DFT results

## CuAu-I AlGaAs2, erbium at the gallium position, ordered phase of the alloy
HSE06 results
dNN(Er–As) at q = 0: 2.71 Å
displacement of Er from the lattice site in charge state 0: 0.04 Å